Computed values

PET-OMAD-S+D3(BJ) (machine-learned potential) gives HfZrCl8 (space group P2) (+1.5% biaxial strain in the (001) plane) a strain energy per atom of 1.294 meV per atom and a ⟨σ_∥⟩ (tension positive) of 0.508 GPa.